First-principles data

Sn atom dissolved interstitially in amorphous Ta₃N₅, net charge +3, Fermi energy at midgap, cell average over ground-state sites by HSE06 on r2SCAN geometries (remark: not checked against measurements; a learned potential made the glass; charge or spin leaves the guest in some cells; an electronic state is unsure) -> E_sol vs. isolated Sn atom -4.15 eV
tetragonal Ta₄N₅ (I4/m), Ir-for-Ta substitution by r2SCAN (remark: not checked against measurements) -> solution energy of Ir relative to bulk Ir and bulk Ta 5.40 eV
cubic W (Pm3̄n), substitutional Pt atom, lowest-energy inequivalent site by RPBE on r2SCAN geometries (remark: not checked against measurements) -> solution energy of Pt relative to bulk Pt -0.25 eV
trigonal Ta₂N (P3̄1m), Fe-for-Ta substitution, chemical-potential range limited by precipitation of the pure elements or by vacancies forming spontaneously, without other compounds as competing phases by r2SCAN (remark: not checked against measurements) -> Fe impurity formation energy in the Ta-rich limit, referenced to bulk Fe 1.98 eV, Fe impurity formation energy in the N-rich limit, referenced to bulk Fe 0.44 eV
Sn atom dissolved interstitially in amorphous Ni₅₀Ta₅₀, initial guess: largest voids, structure relaxed, mean across sites by RPBE on r2SCAN geometries (remark: not checked against measurements; a learned potential made the glass) -> solution energy relative to bulk Sn 0.84 eV
TiSi2 (Cmcm), interstitial P, most stable site, P taken from PH3 with release of H2 by RPBE on rescaled r2SCAN geometries (remark: not checked against measurements; the lowest interstitial has a host atom off its site, which may take a high barrier to reach; in the undisturbed crystal it would dissolve less, bind to vacancies more strongly and perhaps move faster) -> E_sol (no ZPE) 4.35 eV, heat of solution with the ZPE correction calculated in r2SCAN 4.18 eV
hexagonal VN (P6̄m2), Li-for-vanadium substitution, chemical-potential range limited by precipitation of the pure elements or by vacancies forming spontaneously, without other compounds as competing phases by optB86b-vdW on r2SCAN geometries (remark: not checked against measurements) -> Li impurity formation energy in the V-rich limit, referenced to bulk Li 3.00 eV, Li impurity formation energy in the N-rich limit, referenced to bulk Li 0.27 eV
Sb atom dissolved interstitially in amorphous AlN, net charge +1, Fermi energy at midgap, cell average over ground-state sites by HSE06 on r2SCAN geometries (remark: not checked against measurements; a learned potential made the glass; the glass settled further in some cells) -> E_sol vs. isolated Sb atom -0.31 eV
orthorhombic ZrSi₂ (Cmcm), He interstitial defect, lowest-energy site, He coordinated by 5 Si, relative to He gas by RPBE on rescaled r2SCAN geometries (remark: not checked against measurements) -> E_sol (no ZPE) 3.14 eV, heat of solution with the ZPE correction calculated in r2SCAN 3.27 eV
trigonal W₂C (P3̄1m), Re interstitial defect by r2SCAN (remark: not checked against measurements) -> solution energy of Re relative to bulk Re 6.19 eV
orthorhombic NiSi (Pnma), Be-for-Si substitution, chemical-potential range limited by precipitation of the pure elements or by vacancies forming spontaneously, without other compounds as competing phases by PBEsol on r2SCAN geometries (remark: not checked against measurements) -> Be impurity formation energy in the Ni-rich limit, referenced to bulk Be -0.57 eV, Be impurity formation energy in the Si-rich limit, referenced to bulk Be 0.61 eV
cubic RhAl (Pm3̄m), Pd-for-Rh substitution by PBEsol on r2SCAN geometries (remark: not checked against measurements) -> solution energy of Pd relative to bulk Pd and bulk Rh 0.69 eV
an extra Bi atom in amorphous Ti35Al15N50, relaxed from the largest voids, mean over sites by PBEsol on r2SCAN geometries (remark: not checked against measurements; a learned potential made the glass; the glass settled further at some sites) -> solution energy relative to bulk Bi 1.60 eV
Os (P63/mmc), Au on Os's site by optB86b-vdW on r2SCAN geometries (remark: not checked against measurements) -> solution energy of Au relative to bulk Au 2.06 eV
hexagonal V₂AlC (P6₃/mmc), Pt-for-C substitution by PBEsol on r2SCAN geometries (remark: not checked against measurements) -> dissolution energy of Pt with bulk Pt and diamond as reference states 5.55 eV
hexagonal MoP (P6̄m2), Ag-for-P substitution by RPBE on r2SCAN geometries (remark: not checked against measurements) -> solution energy of Ag relative to bulk Ag and bulk P 3.87 eV
HfC (Fm-3m), Sc on Hf's site, rich limits set by the pure elements or spontaneous vacancies, ignoring other compounds by RPBE on r2SCAN geometries (remark: not checked against measurements) -> Sc impurity formation energy in the Hf-rich limit, referenced to bulk Sc 0.20 eV, Sc impurity formation energy in the C-rich limit, referenced to bulk Sc -0.92 eV
cubic OsAl (Pm3̄m), Zn-for-Os substitution, chemical-potential range limited by precipitation of the pure elements or by vacancies forming spontaneously, without other compounds as competing phases by RPBE on r2SCAN geometries (remark: not checked against measurements) -> Zn impurity formation energy in the Os-rich limit, referenced to bulk Zn 0.38 eV, Zn impurity formation energy in the Al-rich limit, referenced to bulk Zn -0.34 eV
tetragonal Ti₂CN (I4₁/amd), O bound to the N vacancy, vacancy creation plus O insertion beside 6 Ti, H₂O dissociating to supply O and give off H₂, removed N at the pure element's chemical potential by PBEsol on rescaled r2SCAN geometries (remark: not checked against measurements) -> E_sol (no ZPE) 0.81 eV, heat of solution with the ZPE correction calculated in r2SCAN 0.58 eV
orthorhombic Ni₂Si (Pnma), Pd-for-Ni substitution, lowest-energy inequivalent site by r2SCAN (remark: not checked against measurements) -> solution energy of Pd relative to bulk Pd and bulk Ni 0.20 eV
tetragonal Ta (P4₂/mnm), substitutional Mn atom, lowest-energy inequivalent site by r2SCAN (remark: not checked against measurements) -> solution energy of Mn relative to bulk Mn -0.03 eV
Sn atom dissolved interstitially in amorphous Ta₄N, initial guess: largest voids, structure relaxed, mean across sites by RPBE on r2SCAN geometries (remark: not checked against measurements; a learned potential made the glass) -> solution energy relative to bulk Sn 0.26 eV
an extra Ta atom in organosilicate glass (SiCOH) with CH2 as a quarter of its bridges, charge +2, Fermi level at mid-gap, mean over cells' lowest sites by PBEsol on r2SCAN geometries (remark: not checked against measurements; the glass is a bond-switching model) -> solution energy relative to bulk Ta 6.12 eV, E_sol vs. isolated Ta atom -2.81 eV
hexagonal ZrB₂ (P6/mmm), Cl bound to the B vacancy, Cl uptake from HCl with H₂ evolution, at a site bordered by 3 B and 6 Zr, counting the cost of creating the vacancy by moving one B to its elemental phase by PBEsol on rescaled r2SCAN geometries (remark: not checked against measurements) -> E_sol (no ZPE) 8.27 eV, heat of solution with the ZPE correction calculated in r2SCAN 8.26 eV